TiCoIrAl (space group P4_222, No. 93) | r2SCAN+rVV10 | net spin moment: 0.2 μB per atom
SrZnBiH (space group P3m1, No. 156) | PBEsol | hole effective mass (harmonic mean over directions): 0.073 m₀
PbGeAs2O8 (space group C2/m, No. 12) | r2SCAN | polycrystalline shear modulus in the Voigt-Reuss-Hill approximation: 48.00 GPa | modulus of elasticity (Hill average): 118.9 GPa | Voigt-Reuss-Hill Poisson ratio ν_VRH: 0.238 | polycrystalline longitudinal elastic wave velocity vl: 4.914 km s⁻¹ | speed of sound (shear waves, polycrystal): 2.881 km s⁻¹
W2SnS6 (space group P3m1) | HSE06+D3(BJ) (remark: doubtful) | computed Eg (direct): 2.084 eV
Co3Pd8 (space group C2/m, No. 12) | SevenNet-l3i5 (machine-learned potential) | E_f: 0.0 eV atom⁻¹
Zr3Ga3Al2 (space group Pmmm, No. 47) | PET-OMAD-S (machine-learned potential) | cell volume per atom: 18 Å3/atom
Ir4AuSn5 (space group P4/mmm, No. 123), in the Co4AuSn5 lattice | BEEF-vdW | computed energy band gap: 0.0 eV
YMn2Co2 (space group I4/mmm), +0.5% biaxial strain in the (110) plane | PBEsol (remark: doubtful) | net spin moment: 0.0 μB per atom
Fe3Co4Pd (space group Pm, No. 6), biaxially strained by +1.5% in the (001) plane | PBEsol | net spin moment: 1.9 μB per atom
W2VS3Se3 (space group Cm) | mBEEF | average DOS within approximately ±0.2 eV of the Fermi level: 0.372 states/eV per atom
KAlSeS (space group P-1, No. 2), P-1 ordering, 43% unlike pairs | PBE0 | computed energy band gap: 4.7 eV
Pb2MnTe4 (space group R-3m, No. 166) | r2SCAN+rVV10 | E_f: -0.4 eV atom⁻¹